DFT results

| Compound | Space group | Case | Theory | Nb–N nearest-neighbour bond length for charge +2 [Å] | off-center distance of the Nb dopant, charge state +2 [Å] | Nb–N nearest-neighbour bond length for charge +1 [Å] | off-center distance of the Nb dopant, charge state +1 [Å] | Nb–N nearest-neighbour bond length for charge 0 [Å] | off-center distance of the Nb dopant, charge state 0 [Å] |
|---|---|---|---|---|---|---|---|---|---|
| YAl₃N₄ | Cm | Nb substitutional on Al, atomically ordered alloy, substitution at the 2a Wyckoff site, 4 neighbouring N atoms, average site–N distance 1.95 Å | DFT-HSE06 | 1.89 | 0.15 | 1.99 | 0.24 | 2.07 | 0.27 |